Computed values

Q: What does DFT (PBEsol) give for MnPd3Zn4 [P4/mmm] (biaxially strained by -1% in the (001) plane)?
A: The strain normal to the (001) plane is 1.684 %.

Task: estimate the r2SCAN+rVV10 result for Ni3AgSn2Sb [Cm].
Answer: volume 17.0 Å³ per atom